DFT results

## CrBe15Si16As32 (space group I-4)
DFT-r2SCAN results
mean atomic volume: 19.1 Å3/atom

## YMnSi (yttrium manganese silicide) (space group P4/nmm)
DFT-PBEsol results
bulk modulus B: 95 GPa

## intermetallic Mg7Ga4 (space group P-6m2)
DFT-r2SCAN results
magnetization M: 0.00 Bohr magnetons per atom

## intermetallic Fe3CoAl(11-20) surface (space group R-3m)
DFT-r2SCAN results
γ_surf: 2.37 J m⁻²

## ilmenite-type ZnSnO3 (space group R-3)
HSE06 with spin-orbit coupling where it matters, over all directions results
conduction-band effective mass: 0.25 m_0

## Ta5B2P (space group I4/mcm)
DFT-r2SCAN results
mean atomic volume: 13.6 Å3/atom

## CdZn2Te3 (cadmium zinc telluride) (space group Cc)
the study of doping limits (r²SCAN+rVV10, against HSE06's band edges) results
n-type pinning energy below the CBM: 0.235 eV
p-type doping limit relative to the valence band maximum: -0.49 eV

## BiSc15Mo8O48 (space group Fmm2)
r²SCANh results
mean atomic volume: 11.8 Å3/atom